First-principles data

low-density amorphous InGaZnO4 (5.24 g/cm³), O atom (bonded to 2 In, 1 Ga and 1 Zn; to 1 In, 1 Ga and 1 Zn without the defect; 2.72 Å from the defect) at an O vacancy (charge +2; the missing O was bonded to 1 In and 2 Zn; nearest metals Zn at 2.2 Å, In at 2.4 Å, Zn at 3.0 Å, Ga at 3.1 Å and Ga at 3.2 Å) by DFT-r2SCAN (remark: such values missed their lab check; a learned potential made the glass) => ¹⁷O C_Q 2.99 MHz, asymmetry parameter η of the electric field gradient tensor 0.66